Calculated properties

Calculations on a free-standing 0.56 nm thick (100) film of PdSi (space group Pnma) (8 atomic layers, both faces Si-terminated and cut 0.97 Å above the next Pd layer, 300 K, current along [001]) with PBEsol + non-self-consistent spin-orbit coupling on rescaled r²SCAN geometries (remark: not checked against measurements) yield a ballistic conductance per unit width of 3.16 G₀/nm, a ballistic conductance per unit area of 0.441 ×10¹⁵ S/m², a per-area ballistic conductance ratio (G/A)/(G/A)_bulk of 0.954 and a CRTA conductivity divided by the bulk value at identical τ of 0.420.

With r²SCAN on HSE06 geometries, we obtain for a Li interstitial next to a Mg-for-Si substitution in low quartz (silicon dioxide) (charge 0, spin 1/2, about C1 symmetry, nucleus: Mg with 4 O at 1.83 to 1.99 Å and 1 Li at 2.60 Å, part of the defect, 1.99 Å from the atom with the most spin) a ²⁵Mg NQCC of -15.4 MHz and a N↑ − N↓ in the atom's Voronoi cell of -0.005 electrons.

Calculations on an O atom (bonded to 2 Ga and 1 Zn; 2.85 Å from the defect) at an O vacancy holding two H (charge 0; as two H on metals; the missing O was bonded to 3 Ga; nearest metals Ga at 1.7 Å, Ga at 1.9 Å, Ga at 2.0 Å, Ga at 3.2 Å and Zn at 3.2 Å) in non-crystalline Ga-Zn oxide of metal composition Ga:Zn = 5:1 with LAK on r²SCAN geometries (remark: such values missed their lab check; a learned potential made the glass; includes a lasting rearrangement of the glass; the sign means little, as η is near 1) yield a ¹⁷O C_Q of -4.03 MHz.

Calculations on C grain boundary diffusion along the Σ9 (221)[1-10] symmetric tilt boundary in fcc Ir with r2SCAN (remark: this method missed its lab check) yield an energy of the segregated solute minus that at its most stable site in bulk Ir of -1.74 eV.

Calculations on an O vacancy with Mg in place of Hf beside it near the interface of amorphous HfO2 on amorphous SiO2 (1.2 Å into the amorphous HfO2 from interface 1) with TASK (remark: one site in one model; the glass itself may hold the carrier; a nearby site is lower; a lower state of another sort isn't counted; the same calculation in HSE06 missed its lab check) yield a (0/-2) charge transition level above the a-HfO₂ VBM of 4.42 eV.

Calculations on a W-for-Hf substitution next to a Ga-for-Hf substitution in ordered Hf₀.₅Zr₀.₅O₂ (space group Pc, no. 7) (polar orthorhombic phase, Hf and Zr in alternate (001) planes, charge -2, spin 3/2, about C1 symmetry, nucleus: Ga with 6 O at 1.93 to 2.19 Å, part of the defect, 3.52 Å from the atom with the most spin) with HSE06 (remark: the isotropic part lacks core polarization) yield a smallest-magnitude principal value of the ⁶⁹Ga hyperfine tensor of 29.6 MHz, a middle principal value of A(⁶⁹Ga) by magnitude of 29.9 MHz and a ⁶⁹Ga A-tensor eigenvalue of largest magnitude of 31.7 MHz.

With binary-encounter-Bethe (BEB) theory on G0W0 levels//ωB97X-D3(BJ), we obtain for gaseous In(EtCp)Me2 (name: (ethylcyclopentadienyl)dimethylindium) (remark: not checked against measurements) a ⟨σ_ion v⟩ for Maxwellian electrons at kT_e = 2 eV of 1.4e-15 m³/s, a ⟨σ_ion v⟩ for Maxwellian electrons at kT_e = 3 eV of 8.5e-15 m³/s, a ⟨σ_ion v⟩ for Maxwellian electrons at kT_e = 5 eV of 4.7e-14 m³/s and a ⟨σ_ion v⟩ for Maxwellian electrons at kT_e = 10 eV of 2.2e-13 m³/s.

Calculations on the reaction ScCp2Cl* + Si* → ScCp2* + SiCl* on Sc/Si-terminated ScSi(010) (axes c < a < b) with r²SCAN+rVV10//rev-vdW-DF2 (remark: this method puts whole depositions too far uphill; a bond is so stretched that an adsorbate may be little more than its pieces) yield a ΔE of reaction with adsorbates at infinite separation of 1.32 eV.

With PBEsol, we obtain for the band of the O-H stretch of hydrogen-bonded OH bonded to Ga and In (the higher in wavenumber of 2 such; one mode per cell) at the reacting site after the step O-H* + WF6 → O-WF5* + HF on amorphous InGaZnO₄ surface model (OH coverage = 6.9 nm⁻²) (1.2 nm² cell) (remark: such values missed their lab check in r2SCAN+rVV10; one small patch, and a learned potential made the glass; the product may have lower forms) a harmonic wavenumber of 3488 cm⁻¹.

Calculations on P on Si's site next to Ti on Si's site in beta-Si3N4 (space group P63/m) (charge 0, spin 1/2, about C1 symmetry, nucleus: Si with 4 N at 1.68 to 1.76 Å, 2.99 Å from the atom with the most spin) with PBEsol on HSE06 geometries (remark: the isotropic part lacks core polarization) yield an isotropic part of the ²⁹Si hyperfine tensor of -15.8 MHz and an anisotropic ²⁹Si hyperfine constant b (A∥ = a + 2b) of 0.75 MHz.

With DD-r²SCAN, we obtain for a Sc-for-Si substitution next to a Mg-for-Si substitution in 4H-silicon carbide (in its lowest form at each charge) (remark: the spin is unsure; not checked against measurements) a lowest principal value of the force dipole tensor at defect charge q = 0 (positive when it dilates the crystal) of 21.2 eV, an intermediate principal elastic dipole component, charge 0 (sign convention: positive = expansive) of 26.2 eV and a largest eigenvalue of the defect force-dipole tensor at charge 0 (positive when the defect expands the lattice) of 26.9 eV.

Calculations on the dissociation of adsorbed HCOOH to adsorbed HCO and OH on the Ru(0001) surface with CH₃ preadsorbed at a coverage of 5.9 nm⁻² (1.02 nm² cell) with optB88-vdW//rev-vdW-DF2 (remark: the same calculation in rev-vdW-DF2 missed its lab check on clean surfaces' barriers; any barrier to entering the layer is left out) yield a saddle-point energy with respect to the gaseous reactant of -0.65 eV.